DFT results

With PET-OMat-S (machine-learned potential), we obtain for La2RuTe [R-3m, No. 166] (remark: without LO-TO splitting) a highest-frequency Γ mode without LO–TO splitting of 140 cm^-1.